the Fe3C-type Pt₃Si(101) surface was studied in GGA-PBEsol, where its E_surf equals 1.9 J m-2.
the O₈Ta₃(201) surface in Pmma was studied in r²SCAN, where its E_surf equals 0.7 J m-2.
the La₂O₇Sc₂Sr(101) surface in I4/mmm was studied in r²SCAN, where its E_surf equals 1.0 J m-2.
the LaSb(001) surface in P4/mmm was studied in r2SCAN+rVV10, where its E_surf equals 0.7 J m-2.